DFT results

Mo₃NbSe₆Te₂ in P3m1, at 2 gigapascals by r2SCAN+D3(BJ) → density of states N(E) averaged over approximately EF ± 0.4 eV 0.269 states/eV per atom
CuCoRhW in F4̄3m by HSE06 hybrid DFT (remark: doubtful) → magnetization M 0.27 μB/atom
Mn₂C in I4/mcm by r2SCAN meta-GGA → density of states N(E) averaged over approximately EF ± 0.2 eV 0.561 states/eV per atom, spin polarization around the Fermi energy 16.81 %, maximum atom-resolved spin moment 2.734 μB
CuIn4MnSe8 in R3m by HSE06 hybrid DFT → density of states N(E) averaged over approximately EF ± 0.4 eV 0.152 states/eV per atom, spin polarization around the Fermi energy 91.13 %, maximum atom-resolved spin moment 4.405 μB
Pd₈Zr₃La₃ in R3 by PET-OMAD-S (machine-learned potential) → min. optical phonon freq. at Γ (imag. as negative) 26.91 1/cm
SrCaS2O8 in R-3, +1.6% uniaxial strain along [0001] by HSE06 hybrid DFT → calculated lowest direct band-gap energy E_dir 8.015 eV, hole effective mass (harmonic mean over directions) 2.746 m_e, strain energy per atom 0.296 meV per atom, applied uniaxial stress (σ > 0 for tension) 0.713 GPa
HfAg₃NaS₄ in Imm2 by r2SCAN meta-GGA (remark: doubtful) → hole effective mass (harmonic mean over directions) 0.850 m_e
VRbBr₆ in F4̄3m, uniaxial [001] strain of +3% by vdW-DF-cx → strain energy per atom 0.859 meV per atom, applied uniaxial stress (σ > 0 for tension) 0.311 GPa
Pt₂NbSSe₅ in P3m1 by PBEsol+DMFT → largest long-lived d-shell local moment in the paramagnetic state 0.240 μB, instantaneous d-shell moment (maximum over sites) 1.719 μB, quasiparticle mass renormalization 1.161
Sn₂PdBa in C2/c by r2SCAN meta-GGA → density of states N(E) averaged over approximately EF ± 0.2 eV 0.545 states/eV per atom, relative total energy (Cmcm phase taken as zero) 78.08 meV per atom
Lu₃C₂ in P3̄m1 by r2SCAN+SOC → formation energy -0.56 eV atom⁻¹
Ta₂Hf₂S₅Se₃ in P3m1, at 3 gigapascals by SG4 → calculated band gap 0.00 eV